First-principles data

Formula	Case	Functional	Remark	Bond dissociation energy at 0 K [eV]
the gas-phase dissociation SiH3(OCH2CF3) → SiH3 + OCH2CF3	-	B2GP-PLYP-D3(BJ)//ωB97X-D3(BJ)	not checked against measurements	4.77
splitting of a free CHClBr$_{2}$ molecule into neutral CClBr$_{2}$ and H fragments	-	B2GP-PLYP-D3(BJ)//ωB97X-D3(BJ)	not checked against measurements	3.87
the gas-phase dissociation RhO(OH)2 → RhO(OH) + OH	-	r2SCAN-D4//ωB97X-D3(BJ)	not checked against measurements	3.34
loss of H$_{2}$O from SiCl$_{2}$(OH$_{2}$) to give SiCl$_{2}$ in the gas phase	-	r2SCAN-D4//ωB97X-D3(BJ)	not checked against measurements	0.49
loss of SiH$_{3}$ from Sn(SiH$_{3}$)$_{4}$ to give Sn(SiH$_{3}$)$_{3}$ in the gas phase	-	CCSD(T)//ωB97X-D3(BJ)	not checked against measurements	2.74
gas-phase dissociation Ru(allyl)Cl(CO)2 → Ru(allyl)Cl(CO) + CO	-	B2GP-PLYP-D3(BJ)//ωB97X-D3(BJ)	not checked against measurements	1.21
splitting of a free HCO molecule into neutral CO and H fragments	-	B2GP-PLYP-D3(BJ)//ωB97X-D3(BJ)	not checked against measurements	0.67
gas-phase dissociation MeN=CH2 → CH3NCH + H	parent molecule: N-methylmethanimine	CCSD(T)//ωB97X-D3(BJ)	not checked against measurements	4.11
gas-phase dissociation TeMe → Te + CH3	-	B2GP-PLYP-D3(BJ)//ωB97X-D3(BJ)	not checked against measurements	2.19
splitting of a free RuOI$_{2}$ molecule into neutral RuOI and I fragments	-	ωB97M-V//ωB97X-D3(BJ)	not checked against measurements; unsure, as CCSD(T) disagrees; a ground state's spin is unsure	2.25
gas-phase dissociation Si(GeH3)(OMe)3 → Si(OMe)3 + GeH3	-	r2SCAN-D4//ωB97X-D3(BJ)	not checked against measurements	3.08
splitting of a free PH$_{2}$(CF$_{3}$) molecule into neutral PH(CF$_{3}$) and H fragments	-	B2GP-PLYP-D3(BJ)//ωB97X-D3(BJ)	not checked against measurements	3.41
gas-phase dissociation BCl3(NMe3) → BCl2(NMe3) + Cl	-	B2GP-PLYP-D3(BJ)//ωB97X-D3(BJ)	not checked against measurements	4.90
gas-phase dissociation Mo(CO)3(PMe3) → Mo(CO)3 + PMe3	-	r2SCAN-D4//ωB97X-D3(BJ)	not checked against measurements	1.80
gas-phase dissociation Cu(NMe2)2 → Cu(NMe2) + NMe2	-	ωB97M-V//ωB97X-D3(BJ)	not checked against measurements	2.45
gas-phase dissociation THF → C4H7O (SMILES [CH]1CCCO1) + H	parent molecule: tetrahydrofuran	ωB97M-V//ωB97X-D3(BJ)	not checked against measurements	3.91
gas-phase dissociation InMe(NCO) → In(NCO) + CH3	-	ωB97M-V//ωB97X-D3(BJ)	not checked against measurements	0.66
gas-phase dissociation BHMeCl → BHCl + CH3	-	r2SCAN-D4//ωB97X-D3(BJ)	not checked against measurements	4.18
gas-phase dissociation AlEt2Cl → AlEt2 + Cl	-	r2SCAN-D4//ωB97X-D3(BJ)	not checked against measurements	5.20
gas-phase dissociation MoCp(allyl) → Mo(allyl) + Cp	-	ωB97M-V//ωB97X-D3(BJ)	not checked against measurements; a ground state's spin is unsure	4.36
gas-phase dissociation HfCl(OMe)3 → Hf(OMe)3 + Cl	-	r2SCAN-D4//ωB97X-D3(BJ)	not checked against measurements	5.38
splitting of a free GeCl$_{2}$I molecule into neutral GeCl$_{2}$ and I fragments	-	ωB97M-V//ωB97X-D3(BJ)	not checked against measurements	0.65
splitting of a free RhOCl molecule into neutral RhO and Cl fragments	-	B2GP-PLYP-D3(BJ)//ωB97X-D3(BJ)	not checked against measurements	3.25
splitting of a free TiH$_{2}$Cl molecule into neutral TiH$_{2}$ and Cl fragments	-	CCSD(T)//ωB97X-D3(BJ)	not checked against measurements	4.84